DFT results

## surface reaction CH3CH(CH3)OH* → CH3CH(CH2)OH* + H* over Mo(110) in the presence of 2.3 adsorbed acac groups per nm², 1.75 nm² cell, acac: acetylacetonate
harmonic transition-state theory on RPBE//rev-vdW-DF2 results
remark: the layer has a lower arrangement that the search missed; any barrier to entering the layer is left out; may be too fast, as any rise to the separated fragments isn't counted
log10(reaction probability per collision from the gas) at 300 °C, site blocking by the layer ignored: -19.6

## adsorbed HCOOH → adsorbed HCOO + adsorbed H on Ir(111) bearing 2.5 Me-amd ligands per nm², 1.61 nm² cell, Me-amd: N,N'-dimethylacetamidinate
harmonic transition-state theory on optB88-vdW//rev-vdW-DF2 results
remark: the same calculation in rev-vdW-DF2 missed its lab check on clean surfaces' barriers; the barrier may be too high, as the path starts above the reactants' lowest state; any barrier to entering the layer is left out
log10(reaction probability per collision from the gas) at 300 °C, site blocking by the layer ignored: 0.0